Computed values

* orthorhombic Ag1 Mn1 S4 Zr1 (Imma, no. 74): r2SCAN (remark: not the ground state) net magnetization 0.57 Bohr magnetons per atom
* trigonal Cu2 Ni7 (P-31m, no. 162), (11-20) surface, 8.5 Å film: PBEsol net magnetization 0.45 Bohr magnetons per atom
* tetragonal Co1 Ni2 Pd1 (P4/mmm, no. 123), (110) surface, 7.3 Å film: PBEsol net magnetization 0.89 Bohr magnetons per atom
* monoclinic Co2 Fe8 Si1 (C2/m, no. 12), (100) surface, 6.9 Å film: HISS net magnetization 2.48 Bohr magnetons per atom
* orthorhombic Au2 V1 (Cmcm, no. 63): LDA net magnetization 0.49 Bohr magnetons per atom
* monoclinic Pt1 Se8 Sn1 V2 (C2/m, no. 12), two-dimensional (2D) nanosheet, 2 layers: LDA (remark: doubtful: the cells may differ in a second way, such as a distortion that only some of them made, so their differences needn't come from the stated change) net magnetization 0.16 Bohr magnetons per atom
* TlFeBr3 (Pnma), (010) surface, 3.8 Å film: PBEsol+SOC net magnetization 0.80 Bohr magnetons per atom
* TaAu, (101) film, about 12 Å thick ({111} on the underlying cubic axes), with V for the outermost Ta: HISS net magnetization 0.69 Bohr magnetons per atom